At the DD-r2SCAN level, interstitial Pt in alpha-Al2O3 [R-3c] (net spin 1 μB at charge -1 and 0 μB at charge -2, in a metastable form at charge -2) (remark: one charge is never the lowest (negative U)) shows an ε(-/2-) − E_v of 7.07 eV and an E_c − ε(-/2-) of 3.08 eV.

According to HISS, the S_C-V_Si complex in 4H-CSi (hexagonal C site plus cubic (k) Si site, M(q = -1) = 1 μ_B, M(q = -2) = 0 μ_B) (remark: this method missed its lab check) has an ε(-/2-) − E_v of 2.63 eV and an E_c − ε(-/2-) of 1.05 eV.

At the DD-r2SCAN level, interstitial N in wurtzite AlN [P63mc] (net spin 1 μB at charge -2 and 0 μB at charge -3) (remark: one charge is never the lowest (negative U)) shows an ε(2-/3-) − E_v of 4.72 eV and an E_c − ε(2-/3-) of 1.93 eV.

At the HSE06 on r2SCAN geometries level, amorphous ZrO2 with one added Mo atom (mean of per-cell minimum-energy sites) (remark: not checked against measurements; a learned potential made the glass; an electronic state is unsure; charge or spin leaves the guest in some cells) shows an ε(2+/0) − E_v of 4.02 eV.

At the DD-PBE0 on r2SCAN geometries level, an extra Sb atom in hydrogenated amorphous silicon, with 10% H (mean over cells' lowest sites) (remark: not checked against measurements; a learned potential made the glass; an electronic state is unsure; a charge between them is left out, as it didn't stay on the guest) shows an ε(+/-) − E_v of 0.75 eV.

At the HSE06 level, the point defect Rh_Ga in gallium aluminum antimonide GaAlSb2 [P-4m2] (ordered phase of the alloy) (remark: spin-orbit coupling matters here, and is left out; less sure for a partly filled d or f shell; a lower state may be missing) shows an ε(+/0) − E_v of 0.22 eV, a donor ionization energy (+/0) of 0.88 eV, an acceptor ionization energy (0/-) of 0.56 eV and an E_c − ε(0/-) of 0.53 eV.

At the r2SCAN with HSE06 band edges level, the point defect Au_In in indium nitride InN (remark: an unsure finite-size correction; spin-orbit coupling matters here, and is left out; less sure for a partly filled d or f shell; this method missed its lab check) shows an ε(2+/+) − E_v of 0.40 eV and an E_c − ε(2+/+) of 0.28 eV.

According to G₀W₀@r2SCAN + r2SCAN relaxation energies, the point defect Ce_Nb in ζ-Nb2O5 (remark: less sure for a partly filled d or f shell; the host's gap is unsure; a doubtful quasiparticle; not converged with the cell's size; not checked against measurements) has an ε(3+/2+) − E_v of 1.15 eV and an ε(2+/-) − E_v of 1.06 eV.

At the r2SCAN level, the Mg_Ga-S_O complex in β-Ga2O3 [C2/m] (ground-state configuration in each charge state) (remark: not checked against measurements) shows an ε(3+/+) − E_v of 0.77 eV, a pressure derivative of the (+3/+1) level position above the valence-band maximum of -14 meV/GPa and a ∂(E_CBM − ε(+3/+1))/∂P of 59 meV/GPa.

According to HSE06, the point defect Re_Cu in copper oxide Cu2O [Pn-3m] (remark: spin-orbit coupling matters here, and is left out; less sure for a partly filled d or f shell) has an ε(+/0) − E_v of 1.23 eV, a donor ionization energy (+/0) of 0.80 eV, an acceptor ionization energy (0/-) of 1.86 eV and an E_c − ε(0/-) of 0.17 eV.

According to r2SCAN, the point defect F_O in quartz-type GeO2 (net magnetization 0 μB (q = +1), 1 μB (q = 0)) (remark: one charge is never the lowest (negative U); this method missed its lab check) has an ε(+/0) − E_v of 3.69 eV and a donor ionization energy (+/0) of 0.52 eV.

At the HISS level, the Si_Hf-V_O complex in hafnium zirconium oxide HfZrO4 [Pc] (O position, neighbour shell 2 Hf + 2 Zr averaging 2.19 Å, spin moment 1 μB at q = +1, 0 μB at q = 0, metastable at q = 0) (remark: one charge is never the lowest (negative U); this method missed its lab check) shows an ε(+/0) − E_v of 4.88 eV and a donor ionization energy (+/0) of 1.62 eV.